According to HSE06 hybrid DFT, Sc6Zn5Si in Cmmm (remark: doubtful: it includes the strain energy of another functional's geometry) has an enthalpy of formation of -0.5 eV atom⁻¹.

At the HSE06 hybrid DFT level, Bi₄SeTe₅ in C2/m, No. 12 (remark: doubtful: it includes the strain energy of another functional's geometry) shows an enthalpy of formation of -0.2 eV atom⁻¹.

According to GGA-PBEsol, In₂Zn₅TeSe₇ in Cm, No. 8 has an enthalpy of formation of -0.6 eV atom⁻¹.

At the r2SCAN meta-GGA level, Ga₂W₅Nb in P4̄m2, No. 115 shows an enthalpy of formation of 0.0 eV atom⁻¹.